BiNbAg₄Na₂Te₈ [Amm2, orthorhombic] by PET-OMAD-S (machine-learned potential) -> formation energy per atom -0.1 eV/atom
ZrSSe [P3m1, trigonal], sheet, 1 ML by SevenNet-l3i5 (machine-learned potential) (remark: doubtful: it includes the strain energy of another functional's geometry) -> formation energy per atom -1.4 eV/atom
WO2Cl2 [Pmc21] by r2SCAN (remark: doubtful: it includes the strain energy of another functional's geometry) -> formation energy per atom -1.8 eV/atom; vs measured: WO2Cl2 (phase not stated): formation enthalpy -791 kJ/mol (single crystal)
ZnRu₂Ge [P4/mmm, tetragonal] by vdW-DF-cx (remark: doubtful: it includes the strain energy of another functional's geometry) -> formation energy per atom -0.1 eV/atom